r²SCAN predicts that In_Sn in cadmium tin arsenide in R-3m (1 in 7) has a density of states within about 0.4 eV of the Fermi level of 0.481 states/eV per atom. r2SCAN+D3(BJ) predicts that Cl_S (next to 3 W) in TaWS2Se2 in P3m1 (1 in 8) has a density of states within about 0.4 eV of the Fermi level of 0.365 states/eV per atom. optB86b-vdW gives a sheet of ordered NbS0.5Te1.5 a density of states within about 0.4 eV of the Fermi level of 0.698 states/eV per atom. DFT-LDA predicts that orthorhombic ditungsten carbide has a density of states within about 0.4 eV of the Fermi level of 0.473 states/eV per atom. r2SCAN+rVV10 predicts that O_N in VTiCN in R3m (25% O) has a density of states within about 0.4 eV of the Fermi level of 0.338 states/eV per atom. GGA-PBEsol gives Ba2CaTa3O9 in P-3m1 a density of states within about 0.4 eV of the Fermi level of 0.228 states/eV per atom and an energy of mixing from BaTaO3 and CaTaO3 in the Pm-3m structure of 4.939 meV/atom. GGA-PBE gives Mn substituting for Mo in gamma-MoC in P-6m2 (25% Mn) a density of states within about 0.4 eV of the Fermi level of 0.303 states/eV per atom. GGA-PBEsol predicts that Si_P in ordered InP0.5Sb0.5 in R3m (14.3% Si) has a density of states within about 0.4 eV of the Fermi level of 0.141 states/eV per atom. GGA-PBEsol predicts that TaSiC2 in P3m1 has a density of states within about 0.4 eV of the Fermi level of 0.288 states/eV per atom. RPBE gives Ge2SiC in Pmm2 a density of states within about 0.4 eV of the Fermi level of 0.238 states/eV per atom. GGA-PBE gives Ni_Ru in LiCrRu2 in Fm-3m (1 in 16) a density of states within about 0.4 eV of the Fermi level of 0.777 states/eV per atom. GGA-PBEsol gives Pd6SiGe2 in P-6 a density of states within about 0.4 eV of the Fermi level of 0.218 states/eV per atom and an energy of mixing from Pd2Ge and Pd2Si in the P31m structure of 6.771 meV/atom.